Calculated properties

Ti4GaN2S [P-6m2, hexagonal], at the lattice parameters of Ti4GaC2S by r²SCAN → density of states within about 0.2 eV of the Fermi level 0.535 states/eV per atom
HfO2 [Pnma] by PBEsol → lowest optical phonon at the zone centre (negative if imaginary) 50.51 cm⁻¹, mean lattice thermal conductivity at 300 K 14.75 W/(m K), mean lattice thermal conductivity at 300 K with a single isotope of each element 14.81 W/(m K); vs experiment: HfO2 (phase not stated): thermal conductivity = 1.7 W/(m K) (298 K, typical insulator ceramic, specific gravity 9.0)
Ca2AuBi [Immm, orthorhombic] by PBEsol+D3(BJ) → calculated band gap 0.0 eV
Pt5AlGe [P4/mmm] by HSE06 → formation energy -0.7 eV/atom
LaYSc2Au4Si4 [C2/m, monoclinic] by PET-OMAD-S (machine-learned potential) (remark: without LO-TO splitting) → highest zone-center phonon frequency 351 cm-1
BaScLiSSe2 [Cmcm, orthorhombic], ε_biax = +2% in the (100) plane by PBEsol → energy relative to the unstrained cell 5.886 meV/atom, mean in-plane stress, positive in tension 2.038 GPa
ordered Mg0.2Zn0.8Se0.8Te0.2 [Imm2, orthorhombic] by r²SCAN → lowest optical phonon at the zone centre (negative if imaginary) 42.21 cm⁻¹, mean lattice thermal conductivity at 300 K 9.708 W/(m K), mean lattice thermal conductivity at 300 K with a single isotope of each element 10.15 W/(m K)
LuScCu2O2Te2 [P4mm, tetragonal] by MS2 (remark: doubtful: it includes the strain energy of another functional's geometry) → formation energy -1.8 eV/atom
Rb5AuI4 [I4/mmm, tetragonal], ε_biax = +1.5% in the (001) plane by optPBE-vdW → energy relative to the unstrained cell 1.964 meV/atom, mean in-plane stress, positive in tension 0.416 GPa
CoAuIn4 [P4/mmm, tetragonal] by PET-OMat-S (machine-learned potential) → shear modulus (Hill average) 22.01 GPa, Young's modulus (Hill average) 60.04 GPa, elastic constant C11 100.6 GPa, elastic constant C12 61.16 GPa, elastic constant C13 58.04 GPa, elastic constant C33 105.2 GPa
La3ZnIn2 [P4/mmm, tetragonal] by PET-MAD-S 1.6 (machine-learned potential) → bulk modulus 41 GPa
Na2PbHgCl6 [R3, rhombohedral], ε_[1-100] = -1.5%, uniaxial by MACE-MPA-0 (machine-learned potential) → energy relative to the unstrained cell 0.375 meV/atom, uniaxial stress, positive in tension -0.291 GPa